{"formula": "Th₄C₃", "sg": "Pm3̄m", "xc": "DFT (r2SCAN)", "net moment [μB/atom]": 0.0}
{"formula": "Mo₄TiB₁₅", "sg": "R3m", "xc": "DFT (PBE)", "energy of formation [eV/atom]": -0.4}